First-principles data

Formula & System & Functional & Remark & Core-level Si 2p3/2 binding energy (from the vacuum level of the adsorbate-free surface, calibrated to one measured line) [eV] & Core-level Si 2p3/2 binding-energy shift (relative to the substrate's own line) [eV] & Initial-state part of the Si 2p3/2 shift (relative to the substrate's own line) [eV] & Final-state (screening) part of the Si 2p3/2 shift (relative to the substrate's own line) [eV] \\
\hline
bare Si(100) slab with p(2×2) dimer buckling & surface Si atom (bonded to 3 Si, and to O of the adsorbate; 0.5 Å below the adsorbate-free surface's top heavy atom) beside intact adsorbed Mo(CO)6, areal coverage of 0.85 per square nanometer & r²SCAN ΔSCF on r²SCAN+rVV10 geometries & its lab check passed, but had no case like this; at best metastable, as a reacted form is lower & 104.89 & 0.65 & 0.56 & 0.09 \\